Simulation summary

We ran rev-vdW-DF2 on r²SCAN+rVV10 geometries on the reaction Al-O + NH3 → Al-NH2 + H-O of one molecule with one Al-O bond in non-crystalline Al2SiO5 (at one 1.72 Å bond picked for a low transition state and for a low product, with the attacked Al bonded to 4 O, and the leaving O to 2 Al at an angle of 169° to the bond) (remark: the same calculation in r2SCAN+rVV10 missed its lab check on reaction energies; a learned potential made the glass; other bonds change too; the search is unsure in glasses with a metal; the attacked bond doesn't fully break) and found that its reaction energy (from the free gas and the empty glass, negative if favourable) is -1.05 eV.

We ran LAK ΔSCF on r²SCAN geometries on an O atom (neighbours Ga at 1.85 Å (which has 4 O), Zn at 1.89 Å (4 O), Zn at 1.92 Å (4 O)) in amorphous In-Ga-Zn oxide (In:Ga:Zn = 1:1:4) (defect-free, quenched sample 5) (remark: not checked against measurements; a learned potential made the glass) and found that its core-level O 1s binding-energy shift (relative to its element's mean in the defect-free film) is -0.17 eV.

When V_O with 2 added H near the a-La2O3/a-HfO2 interface (0.5 Å into the amorphous HfO2 from interface 1) is calculated with HISS (remark: one site in one model; a metastable level in HSE06; the glass itself may hold the carrier; the same calculation in HSE06 missed its lab check), the transition level above valence band of amorphous La2O3 (0/-1) is 5.04 eV and the transition level above valence band of amorphous La2O3 (-1/-2) is 4.69 eV.

When Co(iPr-amd)2 adsorbed on Co/Si-terminated CoSi(100) precovered with 0.6 iPr-amd per nm² (1.56 nm² cell, iPr-amd: N,N'-diisopropylacetamidinate) is calculated with rev-vdW-DF2 (remark: an adsorbed state may be short-lived), the net Bader charge on the adsorbate is -0.61 e, the work function change on adsorption is -0.62 eV and the highest harmonic wavenumber of the adsorbate is 3127 cm-1.

When the Zr-F pair (Zr on Cu's site and F on Cu's site) in Cu (space group Fm-3m) (108-site supercell, 4.49 Å apart, on lattice sites 4.37 Å apart, sharing 1 host neighbour) is calculated with r2SCAN (remark: this method missed its lab check on indium's pairs in Cu and Ag; the interaction reaches far, so further shells and periodic images may matter), the binding energy (positive if they attract) is 0.076 eV.

We ran RPBE//rev-vdW-DF2 on *HfH(NH)Cl → *HfH(NH) + *Cl on the Hf/N-terminated HfN(100) facet (remark: this method puts whole depositions too far uphill) and found that its reaction energy (each species adsorbed separately) is 0.39 eV.

When Sc-doped polar orthorhombic Hf0.75Zr0.25O2 (Pca2₁) with Sc on 12.5% of cation sites and charge-compensating vacancies on 3.12% of O sites (stress-free, one quasi-random Hf21Zr7Sc4O62 cell, single domain, axis 1 the long one and 3 along the polarization as counted from fluorite) is calculated with r2SCAN (remark: not checked against measurements; functionals disagree widely), the piezoelectric constant e33 is -0.59 C/m².

When antipolar orthorhombic (Pbca) HfO2 with Ti on 6.25% of the cation sites (clamped to the polar phase's (111) plane at -2% biaxial strain, in its own lowest orientation, one quasi-random Hf30Ti2O64 cell) is calculated with HSE06 on r²SCAN+rVV10 geometries (remark: not checked against measurements), the energy relative to the polar Pca21 film is -22.4 meV per formula unit.

We ran r²SCAN+rVV10 on r²SCAN geometries on cleavage along a (100) plane doped with O at N sites in TiN (titanium(III) nitride) (space group Fm-3m, #225) (2.79 O per nm² or 1 per 4 primitive cells of the plane, neutral cell, cut between atomic planes 2.12 Å apart, with Ti and N outermost on both sides) (remark: not checked against measurements) and found that its change in the rigid work of separation per O atom (from the pure crystal's) is -0.32 eV, its peak traction (in rigid separation, estimated at r2SCAN's peak opening) is 32.9 GPa and its relative change in the peak traction (from the pure crystal's, estimated at r2SCAN's peak opening) is -3.2 %.

When a single Pt adatom on Rh(111) under 3% of biaxial compression is calculated with transition-state theory on PBEsol (remark: not checked against measurements), the rate per path of hopping in the easiest direction (25 °C) is 1e+09 s⁻¹, the rate per path of hopping in the easiest direction (100 °C) is 4.4e+09 s⁻¹, the rate per path of hopping in the easiest direction (250 °C) is 2.4e+10 s⁻¹ and the rate per path of hopping in the easiest direction (400 °C) is 6e+10 s⁻¹.

When Ir(CH2CHCH2)3* → Ir(CH2CHCH2)2(CH2CCH2)* + H* on Ir(211) already carrying 7.7 × 10¹⁴ CO/cm² (1.82 nm² cell) is calculated with rev-vdW-DF2 (remark: this method missed its lab check on clean surfaces' barriers), the activation barrier from the adsorbed reactant is 0.91 eV and the energy of the transition state less that on the clean surface, both relative to the gas is 2.70 eV.

When W on Hf's site next to a vacancy of O in HfZrO4 (space group Pc) (polar orthorhombic phase, Hf and Zr in alternate (001) planes, charge +1, spin 1/2, on the O site with 2 Hf and 2 Zr at a mean 2.19 Å, about C1 symmetry, nucleus: W with 6 O at 1.94 to 2.16 Å, part of the defect and with the most spin) is calculated with PBEsol on HSE06 geometries (remark: transition-metal guests' couplings missed their lab check; the orbital term is left out, and may be large; the isotropic part lacks core polarization), the axial ¹⁸³W hyperfine coupling b (A∥ = a + 2b) is -31.0 MHz.